Simulation summary

Compound  Space group  Case  Method  Remark  Isotropic ¹¹⁵In hyperfine coupling a [MHz]  Axial ¹¹⁵In hyperfine coupling b (A∥ = a + 2b) [MHz]
c-indium sesquioxide  -  complex formed by Mg substituting for In and Sn substituting for In (Mg_In–Sn_In), charge +1, spin 1/2, on the In site with 6 O at a mean 2.18 Å and the In site with 6 O at a mean 2.19 Å, about C1 symmetry, nucleus: In with 6 O at 2.16 to 2.29 Å, 2.29 Å from the atom with the most spin  hybrid DFT (HSE06)  the isotropic part lacks core polarization  -58.1  -2.12
zinc-blende InP  F-43m  O on P's site next to S on P's site, charge +1, spin 1/2, about Cs symmetry, nucleus: In with 1 O at 2.31 Å, 2 P at 2.58 Å and 1 S at 2.72 Å, with the most spin  PBEsol on HSE06 geometries  this charge is never the stable one; the isotropic part lacks core polarization  1715  23.8